{"formula": "gaseous IrH(CO)4", "case": "name: tetracarbonylhydridoiridium", "xc": "ωB97M-V without VV10//ωB97X-D3(BJ)", "dipole moment [D]": 0.76}
{"formula": "gas-phase reaction Zr2I8 → 2 ZrI4", "xc": "optB88-vdW//PBE0-D3(BJ)", "remark": "not checked against measurements", "ΔH_diss at 298 K [kJ/mol]": 24.9}
{"formula": "Cl at the Σ3 (110) twist grain boundary in bcc Mo", "case": "one solute atom per 0.84 nm²", "xc": "PBEsol", "remark": "only its sign in r2SCAN was checked against measurements", "Rice-Wang change in work of separation per solute atom, solute at its most stable site on either fracture surface (negative if embrittling) [eV]": -5.20}
{"formula": "4H-SiC", "case": "H_i–Si_C pair, 4H polytype, charge 0, spin 1/2, on the hexagonal site of C, about Cs symmetry, nucleus: Si with 3 C at 1.87 Å and 1 Si at 2.15 Å, 2.5 Å from the atom with the most spin, mean of 2 alike", "xc": "HSE06", "remark": "this charge is never the stable one; the isotropic part lacks core polarization", "eigenvalue of A(²⁹Si) closest to zero [MHz]": -26.6, "²⁹Si principal hyperfine coupling constant (intermediate in magnitude) [MHz]": -27.0, "silicon-29 hyperfine interaction along the principal axis of strongest coupling [MHz]": -35.3}